optB88-vdW//rev-vdW-DF2 run on an adlayer of atomic Sc on Al/Sc-terminated Al3Sc(111), 1.16 nm² cell (remark: not checked against measurements) finished: mean formation energy per adsorbate (0.9 per nm², against Sc(s)) = 0.45 eV, mean formation energy per adsorbate (8.6 per nm², against Sc(s)) = 0.08 eV, mean formation energy per adsorbate (10.3 per nm², against Sc(s)) = 0.06 eV, mean formation energy per adsorbate (11.2 per nm², against Sc(s)) = 0.10 eV, mean formation energy per adsorbate (13.8 per nm², against Sc(s)) = 0.24 eV
rev-vdW-DF2 run on surface-bound NH on the mixed Co/Si-terminated (110) plane of CoSi2, cell cross-section 1.21 nm^2 (remark: not checked against measurements; the surface itself rearranges; the thin slab's top layer has slid) finished: mean formation energy per adsorbate (15.7 per nm², against NH3(g) and H2(g)) = -0.10 eV
r2SCAN+rVV10//rev-vdW-DF2 run on an adlayer of atomic H on Si-terminated Mo5Si3(110), 1.01 nm² cell (remark: not checked against measurements) finished: mean formation energy per adsorbate (1.0 per nm², against H2(g)) = -0.61 eV, mean formation energy per adsorbate (4.0 per nm², against H2(g)) = -0.50 eV, mean formation energy per adsorbate (6.0 per nm², against H2(g)) = -0.41 eV, mean formation energy per adsorbate (8.0 per nm², against H2(g)) = -0.36 eV, mean formation energy per adsorbate (9.9 per nm², against H2(g)) = -0.31 eV, mean formation energy per adsorbate (11.9 per nm², against H2(g)) = -0.27 eV
optB88-vdW//rev-vdW-DF2 run on OH-covered Al-terminated RuAl(100), cell cross-section 1.07 nm^2 (remark: not checked against measurements; the surface itself rearranges) finished: mean formation energy per adsorbate (9.3 per nm², against H2O(g) and H2(g)) = -1.52 eV, mean formation energy per adsorbate (11.2 per nm², against H2O(g) and H2(g)) = -1.50 eV, mean formation energy per adsorbate (13.0 per nm², against H2O(g) and H2(g)) = -1.37 eV, mean formation energy per adsorbate (19.5 per nm², against H2O(g) and H2(g)) = -0.96 eV
optB88-vdW//rev-vdW-DF2 run on CH3O adlayer on the Al-terminated γ-TiAl(110) surface, cell cross-section 1.37 nm^2 (remark: not checked against measurements; the surface itself rearranges; may be far too high, as forms that rebuild the surface were set aside) finished: mean formation energy per adsorbate (12.4 per nm², against CH4(g), H2O(g) and H2(g)) = 0.04 eV
optB88-vdW//rev-vdW-DF2 run on an adlayer of atomic Cl on Pt(111), 1.29 nm² cell finished: mean formation energy per adsorbate (10.1 per nm², against Cl2(g)) = -1.05 eV, mean formation energy per adsorbate (10.9 per nm², against Cl2(g)) = -0.96 eV, mean formation energy per adsorbate (14.8 per nm², against Cl2(g)) = -0.47 eV
rev-vdW-DF2 run on SiH3 adlayer on the Mo(111) surface, cell cross-section 1.2 nm^2 (remark: lies above a mixture of thinner and denser layers in rev-vdW-DF2) finished: mean formation energy per adsorbate (1.7 per nm², against SiH4(g) and H2(g)) = -2.69 eV, mean formation energy per adsorbate (2.5 per nm², against SiH4(g) and H2(g)) = -2.78 eV, mean formation energy per adsorbate (3.3 per nm², against SiH4(g) and H2(g)) = -2.86 eV, mean formation energy per adsorbate (4.2 per nm², against SiH4(g) and H2(g)) = -2.88 eV
r2SCAN+rVV10//rev-vdW-DF2 run on an adlayer of CH2CHCH2 on Si-terminated MnP-type RhSi(011) (axes b < a < c), 1.58 nm² cell (remark: not checked against measurements; a forced packing, past saturation) finished: mean formation energy per adsorbate (8.2 per nm², against CH4(g) and H2(g)) = 3.85 eV
r2SCAN+rVV10//rev-vdW-DF2 run on atomic fluorine adsorbed as a layer on N/Ti-terminated TiN(100), cell cross-section 1.07 nm^2 (remark: not checked against measurements; the surface itself rearranges; may be far too high, as forms that rebuild the surface were set aside) finished: mean formation energy per adsorbate (17.7 per nm², against F2(g)) = -3.59 eV
optB88-vdW//rev-vdW-DF2 run on PtSi(011) (Si termination, axes b < a < c) with a CH2CHCH2 adlayer, cell cross-section 1.58 nm^2 (remark: not checked against measurements; the surface itself rearranges; a forced packing, past saturation) finished: mean formation energy per adsorbate (8.2 per nm², against CH4(g) and H2(g)) = 3.04 eV, mean formation energy per adsorbate (8.9 per nm², against CH4(g) and H2(g)) = 3.31 eV
rev-vdW-DF2 run on N(CH3)2 on CsCl-type RuSi(110) with mixed Ru/Si termination, cell cross-section 0.97 nm^2 (remark: not checked against measurements; at best metastable in rev-vdW-DF2; a forced packing, past saturation) finished: mean formation energy per adsorbate (8.2 per nm², against CH4(g), NH3(g) and H2(g)) = 4.20 eV
rev-vdW-DF2 run on adlayer of MoCp on Mo/Si-terminated tetragonal MoSi2(110), cell cross-section 1.61 nm^2 (remark: not checked against measurements) finished: mean formation energy per adsorbate (0.6 per nm², against Mo(s), CH4(g) and H2(g)) = 5.02 eV, mean formation energy per adsorbate (1.9 per nm², against Mo(s), CH4(g) and H2(g)) = 4.65 eV, mean formation energy per adsorbate (2.5 per nm², against Mo(s), CH4(g) and H2(g)) = 4.81 eV, mean formation energy per adsorbate (3.7 per nm², against Mo(s), CH4(g) and H2(g)) = 4.96 eV, mean formation energy per adsorbate (4.3 per nm², against Mo(s), CH4(g) and H2(g)) = 5.07 eV
rev-vdW-DF2 run on adlayer of iPr-amd on Co/Si-terminated CoSi(100), 1.56 nm² cell, iPr-amd: N,N'-diisopropylacetamidinate (remark: not checked against measurements) finished: mean formation energy per adsorbate (0.6 per nm², against CH4(g), NH3(g) and H2(g)) = 4.66 eV, mean formation energy per adsorbate (1.3 per nm², against CH4(g), NH3(g) and H2(g)) = 4.65 eV, mean formation energy per adsorbate (1.9 per nm², against CH4(g), NH3(g) and H2(g)) = 5.00 eV
RPBE//rev-vdW-DF2 run on an adlayer of NiCp on Ni/Si-terminated NiSi(010) (axes b < a < c), 1.16 nm² cell (remark: not checked against measurements) finished: mean formation energy per adsorbate (0.9 per nm², against Ni(s), CH4(g) and H2(g)) = 5.57 eV, mean formation energy per adsorbate (1.7 per nm², against Ni(s), CH4(g) and H2(g)) = 5.66 eV, mean formation energy per adsorbate (2.6 per nm², against Ni(s), CH4(g) and H2(g)) = 5.76 eV
RPBE//rev-vdW-DF2 run on NH-covered Si-terminated NbSi2(10-12), cell cross-section 1.53 nm^2 (remark: not checked against measurements; the surface itself rearranges) finished: mean formation energy per adsorbate (2.0 per nm², against NH3(g) and H2(g)) = -0.47 eV, mean formation energy per adsorbate (3.9 per nm², against NH3(g) and H2(g)) = -0.35 eV, mean formation energy per adsorbate (5.9 per nm², against NH3(g) and H2(g)) = -0.21 eV, mean formation energy per adsorbate (7.8 per nm², against NH3(g) and H2(g)) = -0.15 eV, mean formation energy per adsorbate (9.8 per nm², against NH3(g) and H2(g)) = -0.09 eV, mean formation energy per adsorbate (13.7 per nm², against NH3(g) and H2(g)) = 0.00 eV
RPBE//rev-vdW-DF2 run on C2H5 adlayer on the Ru(0001) surface, cell cross-section 1.02 nm^2 finished: mean formation energy per adsorbate (1.0 per nm², against CH4(g) and H2(g)) = 1.64 eV, mean formation energy per adsorbate (2.9 per nm², against CH4(g) and H2(g)) = 1.71 eV, mean formation energy per adsorbate (3.9 per nm², against CH4(g) and H2(g)) = 1.77 eV, mean formation energy per adsorbate (4.9 per nm², against CH4(g) and H2(g)) = 1.86 eV, mean formation energy per adsorbate (5.9 per nm², against CH4(g) and H2(g)) = 1.95 eV, mean formation energy per adsorbate (6.9 per nm², against CH4(g) and H2(g)) = 2.07 eV